Computed values

PBEsol+DMFT run on Cu2WSe5 (C2/m) finished: largest screened d-shell local moment in the paramagnetic phase = 0.012 Bohr magnetons, maximum short-time (τ = 0) d-shell moment = 0.312 Bohr magnetons, quasiparticle mass enhancement = 1.001
MACE-MPA-0 (machine-learned potential) run on Ti4CoAu3 (P4/mmm) finished: bulk modulus = 133 GPa